DFT results

Calculations on chalcopyrite ZnSiAs2 (space group I-42d) with DFT-r2SCAN yield a computed direct band gap of 1.43 eV. Experiment gives it a smallest direct gap of 2.12 eV (chalcopyrite, 300 K, A transition, pseudodirect material).

With r2SCAN with HSE06 band edges, we obtain for Dy at the Ca position in BaCa2MgSi2O8 (space group P-3) (defect formation energy minimized over growth conditions) a formation energy at the VBM for charge state +1 of -3.91 eV and a formation energy at the VBM for charge state -1 of 8.92 eV.

Calculations on a (21-30) slab of wurtzite MgTe (space group P63mc) (outermost layer MgTe, subsurface MgTe) with r2SCAN+rVV10 yield a Δz of surface Mg (positive away from the slab center) of -0.62 angstrom and a Δz of surface Te (positive away from the slab center) of 0.18 angstrom.

With r2SCAN+rVV10, we obtain for a neutral missing Pd atom in PdCr2Te4 (palladium chromium telluride) (space group Fd-3m) (under palladium-rich conditions) an E_f (unrelaxed) of 0.60 eV and a net magnetic moment change Δμ of -0.1 μ_B.

With r2SCAN+rVV10, we obtain for a (10-11) slab of YI3 (yttrium iodide) (space group R-3) (outermost layer I, subsurface I and Y) a filled surface-state level above E_v of 0.26 eV and an isotropic part of the surface stress tensor (positive for tension) of -0.1 N/m.

With DFT-HSE06, we obtain for the Hf–K complex (Hf_Si–K_i) in alpha-quartz SiO2 (space group P3221) (remark: the host may rearrange around Hf_Si–K_i(-1); the host may rearrange around K_i(-1)) a binding energy (energy released on pairing) for Fermi energy at the conduction band edge of 0.72 eV.

With r2SCAN with HSE06 band edges, we obtain for O vacancy in AuAsOS (space group P21) (site 2a at 0.08 -0.08 0.47, in the growth that favours it most) (remark: further charges may be stable) a formation energy (E_F = E_g/2) of 1.05 eV.

With DFT-HSE06, we obtain for the Al–O complex (Al_Si–O_N) in beta-Si3N4 a binding energy (energy released on pairing) for Fermi energy at the valence band edge of 0.74 eV and a binding energy (energy released on pairing) for Fermi energy at mid-gap of 1.34 eV.

With r2SCAN+rVV10 with HSE06 band edges, we obtain for a Se antisite on the Zn site in ordered Mg0.5Zn0.5Se (space group Cm) (position 2a, x/a = 0.75, y/b = 0, z/c = 0.25) (remark: further charges may be stable) a (2+/1+) defect level above the top of the valence band of 0.32 eV, a (2+/1+) defect level below the bottom of the conduction band of 2.68 eV, a (1+/0) defect level above the top of the valence band of 0.84 eV, a (1+/0) defect level below the bottom of the conduction band of 2.15 eV, a (0/2-) defect level above the top of the valence band of 1.97 eV and a (0/2-) defect level below the bottom of the conduction band of 1.02 eV.

Calculations on a missing Se atom in Ag2HgSiSe2S2 (space group Fmm2) (defect formation energy minimized over growth conditions) with r2SCAN with HSE06 band edges (remark: further charges may be stable) yield a formation energy at the VBM for charge state +2 of 0.65 eV and a formation energy at the VBM for charge state 0 of 1.27 eV.

Calculations on the (101) surface of IrO2 (space group P42/mnm) (ending in O over Ir) with DFT-r2SCAN yield a surface energy per unit area of 2.00 J m-2.

With DFT-r2SCAN, we obtain for K vacancy hopping in rocksalt KF (singly negative) a barrier height for a single migration step of 3.76 Å (shortest jump length) of 0.71 eV.

Calculations on Co at the Sb position in Sb2(SO4)3 (space group P21/c) (Wyck. 4e, frac. coords [0.35, 0.06, 0.78]) with DFT-HSE06 yield a (1+/0) defect level above the top of the valence band of 0.70 eV, a (1+/0) defect level below the bottom of the conduction band of 4.88 eV, a (0/1-) defect level above the top of the valence band of 0.82 eV, a (0/1-) defect level below the bottom of the conduction band of 4.76 eV, a (1-/2-) defect level above the top of the valence band of 5.27 eV and a (1-/2-) defect level below the bottom of the conduction band of 0.31 eV.

With DFT-HSE06, we obtain for a random alloy of Bi1.8Sb0.2Te3 (space group R-3m) a computed bandgap bowing coefficient b of 0.33 eV.

Calculations on a disordered solid solution of Ca3Ge0.762Pb0.238O (space group Pm-3m) with DFT-r2SCAN yield an average Ca–Ge nearest-neighbor distance of 3.34 angstrom and an average Ca–Pb nearest-neighbor distance of 3.38 angstrom.

Calculations on a (0001) slab of Cr2P (chromium phosphide) (space group P-62m) (outermost layer Cr3P2, subsurface Cr3P) with DFT-r2SCAN yield an electron work function of 4.18 eV.